First-principles data

Formula; System; Functional; Remark; Binding energy Eb of the ruthenium 3d5/2 level with respect to the Fermi energy after calibration to one experimental line [eV]; Ru 3d5/2 chemical shift referenced to the substrate's own Ru 3d5/2 line [eV]
Ru(0001) with a quarter monolayer of atomic oxygen adsorbed at hcp hollows in a (2×2) arrangement; "surface Ru atom (bonded to O and 9 Ru, and to C of the adsorbate; 1.0 Å below the adsorbate-free surface's top heavy atom) beside intact adsorbed AlMe3, coverage = 0.99/nm2"; RPBE ΔSCF on r2SCAN+rVV10 geometries; "its lab check passed, but had no case like this; partly dissociated, with a bond stretched by over 18%; at best metastable, as a reacted form is lower"; 280.07; 0.08